{"compound": "orthorhombic BiPd2", "space_group": "Cmcm, #63", "method": "r2SCAN", "first-neighbor distance r(Pd–Bi) [Å]": 2.79}
{"compound": "hexagonal RhScSi", "space_group": "P-62m, #189", "method": "r2SCAN", "first-neighbor distance r(Rh–Si) [Å]": 2.47, "first-neighbor distance r(Sc–Si) [Å]": 2.73}
{"compound": "tetragonal MnSe4SnTl2", "space_group": "I-42m, #121", "method": "r2SCAN+rVV10", "first-neighbor distance r(Sn–Se) [Å]": 2.55, "first-neighbor distance r(Mn–Se) [Å]": 2.58, "Tl–Tl nearest-neighbor distance [Å]": 3.36}
{"compound": "monoclinic Ca4IrZn", "space_group": "C2/c, #15", "method": "r2SCAN", "first-neighbor distance r(Ca–Ir) [Å]": 2.92, "first-neighbor distance r(Ca–Zn) [Å]": 3.20}
{"compound": "RbHP2O6", "space_group": "C2/c", "method": "r2SCAN", "first-neighbor distance r(H–O) [Å]": 1.20, "first-neighbor distance r(P–O) [Å]": 1.47, "first-neighbor distance r(Rb–O) [Å]": 2.92}
{"compound": "Fe2RhGe", "space_group": "F-43m", "method": "r2SCAN", "Fe–Fe nearest-neighbor distance [Å]": 2.55, "first-neighbor distance r(Fe–Ge) [Å]": 2.55, "first-neighbor distance r(Fe–Rh) [Å]": 2.55}
{"compound": "orthorhombic La7Pt2S2", "space_group": "Imm2, #44", "method": "r2SCAN", "first-neighbor distance r(La–Pt) [Å]": 2.95, "first-neighbor distance r(La–S) [Å]": 2.98}
{"compound": "monoclinic LaNiSn", "space_group": "C2/m, #12", "method": "r2SCAN", "first-neighbor distance r(Ni–Sn) [Å]": 2.57, "first-neighbor distance r(La–Ni) [Å]": 2.71}
{"compound": "monoclinic In5Ir2Sc4", "space_group": "P2/m, #10", "method": "r2SCAN", "first-neighbor distance r(Sc–Ir) [Å]": 2.64, "first-neighbor distance r(Ir–In) [Å]": 2.84, "In–In nearest-neighbor distance [Å]": 2.99}
{"compound": "monoclinic tin sesquiselenide", "space_group": "Cc, #9", "method": "r2SCAN+rVV10", "first-neighbor distance r(Sn–Se) [Å]": 2.51}
{"compound": "trigonal Au2LaMgZn2", "space_group": "P-3m1, #164", "method": "r2SCAN", "first-neighbor distance r(Au–Zn) [Å]": 2.60, "first-neighbor distance r(Mg–Zn) [Å]": 2.92, "first-neighbor distance r(La–Au) [Å]": 3.30}
{"compound": "monoclinic Mo2Na3O6Tb", "space_group": "C2/m, #12", "method": "r2SCAN+U", "first-neighbor distance r(Mo–O) [Å]": 2.17, "first-neighbor distance r(Tb–O) [Å]": 2.27, "first-neighbor distance r(Na–O) [Å]": 2.35}